Q: What does HISS give for V_O with H and F added, near the amorphous SiO<sub>2</sub>/amorphous InGaZnO<sub>4</sub> interface (0.3 Å deep in a-SiO<sub>2</sub>, measured from interface 1) (remark: one site in one model; a nearby site is lower; a lower state of another sort isn't counted; not checked against measurements)?
A: The passivation energy relative to free H and F atoms (positive for binding), charge state +2 unchanged is 9.03 eV, the passivation energy relative to free H and F atoms (positive for binding), E<sub>F</sub> at the valence-band top of a-InGaZnO<sub>4</sub> is 9.03 eV and the energy to remove one H and one F atom to the free-atom limit, Fermi level at the a-InGaZnO<sub>4</sub> midgap is 9.03 eV.